Simulation summary

According to DFT (PBEsol), ZrTi6N7 in C2/m (+1.5% biaxial strain in the (001) plane) has a cell parameter a of 10.14 angstrom, a b-axis length of 3.062 angstrom, a unit-cell parameter c of 8.984 angstrom, a density ρ of 5.707 g/cc, an average distance from each atom to its closest neighbor of 2.090 angstrom and a distance from zirconium to the closest atom in its first coordination shell of 2.200 angstrom.
At the DFT-LDA level, selenium disulphide (SeS<sub>2</sub>) in C2 (C2 order with 33% unlike pairs) shows a V/N of 21.5 Å^3/atom.
According to DFT (PBE), Sr2ZnWO6 in Fm-3m (at 2 GPa) has a calculated bandgap of 2.91 eV.
At the SCAN level, FeNiB<sub>2</sub> in I-4m2 shows a near-Fermi-level density of states (DOS, window half-width ≈ 0.2 eV) of 0.402 states/eV per atom, a spin polarisation near the Fermi level of 12.63 % and a largest local magnetic moment (spin contribution) of 1.467 μB.
According to r2SCAN meta-GGA, ordered TiGe<sub>0.25</sub>Si<sub>1.75</sub> in C2 (+2% uniaxial strain along [001]) has a cell parameter a of 8.520 angstrom, a b-axis length of 8.279 angstrom, a unit-cell parameter c of 4.906 angstrom, a density ρ of 4.421 g/cc, an average distance from each atom to its closest neighbor of 2.535 angstrom and a distance from silicon to the closest atom in its first coordination shell of 2.502 angstrom.
According to PET-MAD-S 1.6+D3(BJ) (machine-learned potential), CdHgCl4 in C2/m has an enthalpy of formation of -1.12 eV per atom.
According to DFT (PBE), AuAlSSe in Cc has a V/N of 23.9 Å^3/atom.
At the revPBE level, TaRuSe<sub>4</sub> in P2<sub>1</sub>/c shows a near-Fermi-level density of states (DOS, window half-width ≈ 0.4 eV) of 0.595 states/eV per atom.
At the SCAN level, TiCu in P-6m2 (at 10 GPa) shows a near-Fermi-level density of states (DOS, window half-width ≈ 0.2 eV) of 0.907 states/eV per atom and a mean magnitude of the group velocity on the Fermi surface of 3.369 10⁵ m/s.
At the DFT (PBEsol) level, AlSc<sub>2</sub>Ga<sub>3</sub>N<sub>6</sub> in P3m1 shows an average electron effective mass of 0.42 m_e.
According to DFT (PBEsol), CsNSe in Amm2 has a calculated bandgap of 0.00 eV.
At the DFT (PBE) level, BaCaIr2O6 in P4/mmm (at 3 GPa) shows a near-Fermi-level density of states (DOS, window half-width ≈ 0.2 eV) of 0.545 states/eV per atom.